First-principles data

With HSE06, we obtain for a neutral Cd vacancy (next to 4 Te) in Cd3Hg2SeTe4 [R3m] (40-atom cell) a calculated maximum bandgap in the neighbourhood of the Fermi energy of 0.552 eV and a calculated HOMO-LUMO gap of 0.000 eV.